Computed values

## amorphous InGaZnO4 of low density (4.75 g/cm³), O atom (neighbours Ga at 1.85 Å (which has 4 O), Ga at 1.91 Å (4 O), In at 2.32 Å (6 O); 3.11 Å from the defect) at an O vacancy with one H 4.1 Å away (charge 0; as H on metal; the missing O was bonded to 1 In and 2 Ga; the metals nearest to the vacant site are In at 1.7 Å, Ga at 2.3 Å, Zn at 2.3 Å, Zn at 3.8 Å and Ga at 3.8 Å)
DFT (r2SCAN) results
remark: not checked against measurements; a learned potential made the glass; this form is never the stable one in HSE06
contact hyperfine parameter for O-17: -70.0 MHz
¹⁷O hyperfine tensor eigenvalue closest to zero: -59.0 MHz
¹⁷O hyperfine principal value (intermediate in magnitude): -60.0 MHz
largest-magnitude ¹⁷O A-tensor principal component: -91.0 MHz